| formula | case | method | remark | interfacial O–Ti contact density (O in the film, Ti in the electrode) [per nm²] | minimum distance between O in the film and Ti in the electrode [angstrom] | interatomic distance averaged over O(film)···Ti(electrode) contacts [angstrom] | interfacial F–Ti contact density (F in the film, Ti in the electrode) [per nm²] | minimum distance between F in the film and Ti in the electrode [angstrom] | interatomic distance averaged over F(film)···Ti(electrode) contacts [angstrom] |
|---|---|---|---|---|---|---|---|---|---|
| a shorted capacitor of polar (Pca21) ZrO2 (001) between Ti-ended TiN(111) electrodes | 8 cation planes thick, rock-salt TiN strained to fit the film, abrupt single-domain model, polarization counted from cubic fluorite, with 1/2 F added for each outermost cation at its top interface, polarized toward the top interface, at the interface that the polarization points toward | r2SCAN+rVV10 | not checked against measurements | 18.8 | 2.01 | 2.17 | 3.8 | 2.14 | 2.16 |